{"formula": "V_O with added N near the a-HfO2/a-In3GaZn2O8 interface", "case": "depth in a-In3GaZn2O8 = 0.5 Å, relative to interface 1", "xc": "HISS", "remark": "one site in one model; a metastable level in HSE06; includes a wider rearrangement of the stack; the same calculation in HSE06 missed its lab check", "E(+3/+2) − E_V, with E_V of amorphous In3GaZn2O8 [eV]": 1.94, "E(+2/+1) − E_V, with E_V of amorphous In3GaZn2O8 [eV]": 2.09}
{"formula": "V_O with added N near the a-Al2O3/a-In3GaZn2O8 interface", "case": "depth in a-Al2O3 = 0.4 Å, relative to interface 2", "xc": "HISS", "remark": "one site in one model; a metastable level in HSE06; the same calculation in HSE06 missed its lab check", "E(0/-1) − E_V, with E_V of amorphous In3GaZn2O8 [eV]": 1.93}